Simulation summary

formula	symmetry	case	functional	remark	result
Al5PAsSb3	R3m	(11-20) surface, 6.3 Å film	LDA	doubtful: it includes the strain energy of another functional's geometry	surface energy 0.79 J/m2
(010)-oriented Cd$_3$Zn$_2$SeTe$_4$ surface	Imm2, No. 44	6.6 Å slab	GGA-PBEsol	-	ionization potential 5.11 eV
Nb2CSb	R-3m	Ge substituting for Sb, 1 in 13	optB88-vdW	doubtful: it includes the strain energy of another functional's geometry	substitution energy -0.10 eV
B$_3$AlNP$_3$	Amm2, No. 38	-	SCAN	doubtful: it includes the strain energy of another functional's geometry	formation energy -0.52 eV/atom
B$_3$AlNAs$_2$P	Amm2, No. 38	-	GFN1-xTB (tight binding)	-	hole mass (harmonic mean over directions) 0.224 m_e; shear modulus (Hill average) 87.80 GPa; Young's modulus (Hill average) 217.2 GPa; highest zone-centre vibration of the computed cell 750.9 cm⁻¹; energy of mixing from B3AlNP3 and B3AlNAs3 in the Amm2 structure 36.23 meV/atom; Poisson's ratio (Hill average) 0.237
RuPdGa2	Fm-3m	(110) surface, 10.7 Å film	GGA-PBEsol	-	work function 4.89 eV
Nb$_3$B$_2$	P4/mbm, No. 127	-	rev-vdW-DF2	-	density of states within about 0.4 eV of the Fermi level 0.317 states/eV per atom
1T-PtSe2	P-3m1	Li substituting for Pt, 1 in 9	rVV10	-	density of states within about 0.4 eV of the Fermi level 0.344 states/eV per atom
Hf$_3$W$_3$C$_4$Si$_2$	P3m1, No. 156	neutral Hf monovacancy (V$_{\mathrm{Hf}}$) (site 3 of 3), 48-site supercell, all Δμ = 0 relative to the elemental phases	HSE	doubtful: it includes the strain energy of another functional's geometry	formation energy 6.55 eV
Ba$_2$MgB$_2$O$_6$	R$\bar{3}$m, No. 166	Cd on the B site (Cd$_{\mathrm{B}}$), substitution level 1/8	r2SCAN+D3(BJ)-ATM	-	net spin moment of the cell 1 μB; largest spin moment on one atom 0.209 μB
(101)-oriented V$_8$W surface	I4/mmm, No. 139	11.3 Å slab	r2SCAN+SOC	-	work function 3.88 eV
(110)-oriented IrNi$_5$Zn$_4$ surface	P4/mmm, No. 123	7.4 Å slab	GGA-PBEsol	-	density of states within about 0.2 eV of the Fermi level 0.723 states/eV per atom
Cs$_4$CrSe$_3$S	Cm, No. 8	-	r²SCAN	-	largest spin moment on one atom 2.212 μB; energy of mixing from Cs4CrSe4 and Cs4CrS4 in the I-42m structure 0.358 meV/atom
CaY$_2$ZrAs$_4$	P2/m, No. 10	La on the Ca site (La$_{\mathrm{Ca}}$), substitution level 1/4	r²SCAN	-	density of states within about 0.4 eV of the Fermi level 0.144 states/eV per atom
(001)-oriented InNiO$_3$ surface	Pnma, No. 62	10.2 Å slab	GGA-PBEsol	doubtful	work function 5.71 eV
(110)-oriented MnNiN$_2$ surface	I$\bar{4}$2d, No. 122	9.0 Å slab	MACE-MPA-0 (machine-learned potential)	-	surface energy 0.72 J/m2